Calculated properties

| Compound | Symmetry | Case | Method | Remark | Result |
|---|---|---|---|---|---|
| titanium dioxide (TiO2) | P3_221, no. 154 | uniaxial [1-100] strain of -0.8% | r2SCAN | - | energy relative to the unstrained cell 0.247 meV/atom; uniaxial stress, positive in tension -0.402 GPa |
| Zr3Hf3CN5 | Cm, no. 8 | uniaxial [100] strain of +1% | PET-MAD-S 1.6 (machine-learned potential) | - | energy relative to the unstrained cell 1.457 meV/atom; uniaxial stress, positive in tension 3.952 GPa |
| tetragonal BiOCl | P4/nmm | +2% uniaxial strain along [001], other dimensions held | r2SCAN+D4 | - | energy relative to the unstrained cell 0.738 meV/atom; uniaxial stress, positive in tension 0.890 GPa |
| ZrTiCu2 intermetallic | P4mm, no. 99 | biaxial ε∥ = +0.5%, (001) plane | MACE-MPA-0 (machine-learned potential) | - | energy relative to the unstrained cell 0.155 meV/atom; mean in-plane stress, positive in tension 0.314 GPa |
| zinc silicon nitride (ZnSiN2) | P3m1, no. 156 | biaxial ε∥ = +1.5%, (0001) plane | LAK | - | energy relative to the unstrained cell 5.489 meV/atom; mean in-plane stress, positive in tension 5.918 GPa |
| tantalum niobium nitride TaNbN2 | Pmm2, no. 25 | biaxial ε∥ = -1%, (010) plane | PBE | - | energy relative to the unstrained cell 5.288 meV/atom; mean in-plane stress, positive in tension -7.622 GPa |
| PdCo3GeSi3 | R3, no. 146 | uniaxial [0001] strain of -3.6% | MACE-MPA-0 (machine-learned potential) | - | energy relative to the unstrained cell 12.97 meV/atom; uniaxial stress, positive in tension -9.885 GPa |
| hexagonal tungsten disilicide | P6_222, no. 180 | biaxial ε∥ = -2%, (11-20) plane | r2SCAN+rVV10 | - | energy relative to the unstrained cell 19.97 meV/atom; mean in-plane stress, positive in tension -12.49 GPa |
| ilmenite-type ZnSnO3 | R-3 | +0.5% biaxial strain in the (10-10) plane | PBEsol | - | energy relative to the unstrained cell 0.314 meV/atom; mean in-plane stress, positive in tension 1.123 GPa |
| monoclinic barium bismuthate | C2/m, no. 12 | +1.5% biaxial (001) strain at constant perpendicular cell length | r2SCAN | - | energy relative to the unstrained cell 5.375 meV/atom; mean in-plane stress, positive in tension 3.710 GPa |
| titanium tin selenide TiSnSe4 | - | 2D slab, strained +2.4% along both in-plane axes | PBE | - | energy relative to the unstrained cell 9.065 meV/atom; mean in-plane stress, positive in tension 1.553 N/m |
| germanium selenide (GeSe) | - | 2D slab, strained +0.75% along both in-plane axes | PET-OMat-S (machine-learned potential) | doubtful: it relaxed to a cell whose proportions differ from the given one's by over 8% | energy relative to the unstrained cell 0.586 meV/atom; mean in-plane stress, positive in tension 0.237 N/m |
| magnesium copper tin telluride MgCu2SnTe4 | I-4, no. 82 | uniaxial [001] strain of -1.5% | MACE-MPA-0+D3(BJ) (machine-learned potential) | - | energy relative to the unstrained cell 0.434 meV/atom; uniaxial stress, positive in tension -0.311 GPa |
| Ge5Si | Imm2, no. 44 | biaxial ε∥ = +0.75%, (001) plane | Tersoff (force field) | - | energy relative to the unstrained cell 1.185 meV/atom; mean in-plane stress, positive in tension 1.131 GPa |
| cubic tungsten trioxide | - | biaxial ε∥ = +0.75%, (110) plane | rVV10 | - | energy relative to the unstrained cell 1.618 meV/atom; mean in-plane stress, positive in tension 3.100 GPa |
| HfZrO4 | Pc | +0.75% biaxial strain in the (100) plane | PBE | - | energy relative to the unstrained cell 1.429 meV/atom; mean in-plane stress, positive in tension 2.824 GPa |
| barium zirconium titanium oxide Ba3ZrTi2O9 | Pmm2, no. 25 | sheared by +1.12% between the [100] and [010] axes | PBE | - | energy relative to the unstrained cell 0.552 meV/atom; shear stress 1.122 GPa |
| Bi3SbTe6 | R3m, no. 160 | -2.4% biaxial (0001) strain at constant perpendicular cell length | SevenNet-0+D3(BJ) (machine-learned potential) | - | energy relative to the unstrained cell 11.46 meV/atom; mean in-plane stress, positive in tension -2.493 GPa |
| Ti2SSe3 | - | 2D slab, uniaxial strain of -1.5% in the sheet plane, transverse to the shortest primitive vector | LDA | - | energy relative to the unstrained cell 2.063 meV/atom; uniaxial stress, positive in tension -0.972 N/m |
| Sr3Zr3Co2Ni2 intermetallic | Cm, no. 8 | biaxial ε∥ = -0.5%, (100) plane | PET-OMat-S (machine-learned potential) | - | energy relative to the unstrained cell 0.237 meV/atom; mean in-plane stress, positive in tension -0.339 GPa |
| KLiNb2O6 | R3m | +0.8% biaxial strain in the (0001) plane | r2SCAN | - | energy relative to the unstrained cell 0.807 meV/atom; mean in-plane stress, positive in tension 1.062 GPa |
| GeSi3 | Pmc2_1, no. 26 | sheared by +4.5% between the [001] and [100] axes | PET-MAD-S 1.6 (machine-learned potential) | - | energy relative to the unstrained cell 5.503 meV/atom; shear stress 1.961 GPa |
| B1 sodium fluoride | - | uniaxial [110] strain of -2% | PBE | - | energy relative to the unstrained cell 1.377 meV/atom; uniaxial stress, positive in tension -1.470 GPa |
| CdPbSSe | R3m | +0.8% biaxial strain in the (0001) plane | PBE | - | energy relative to the unstrained cell 0.800 meV/atom; mean in-plane stress, positive in tension 0.674 GPa |